First-principles data

rock-salt ScS in Fm-3m / DFT-PBEsol / density of states within about 0.4 eV of the Fermi level 0.533 states/eV per atom
Sc2V2GeSi in P4mm, As substituting for Ge, 1 in 4 / r2SCAN+D3(BJ)-ATM / density of states within about 0.4 eV of the Fermi level 0.598 states/eV per atom / spin polarisation near the Fermi level 2.92 % / net spin moment of the cell 4.873 μB / largest spin moment on one atom 0.280 μB
zirconium trialuminide (ZrAl₃) in C2/m, no. 12, Sc-for-Zr substitution (ScZr), 1 in 8 / DFT (r2SCAN) / density of states within about 0.4 eV of the Fermi level 0.244 states/eV per atom
ZrSe in P6₃/mmc, no. 194 / DFT (r2SCAN) / density of states within about 0.4 eV of the Fermi level 0.373 states/eV per atom